Computed values

Compound & Space group & Theory & Result \\
\hline
Ru$_6$CoNi$_3$ & P4mm & vdW-DF-cx & N(E) within ~0.2 eV of E$_F$ 1.377 states/eV per atom; spin polarisation in the vicinity of the Fermi level -4.83 %; maximum site-projected spin moment 0.713 μB \\
C2H4N2Se2 & P21/c & HSE06+D3 & average volume per atom 13.9 Å³/atom \\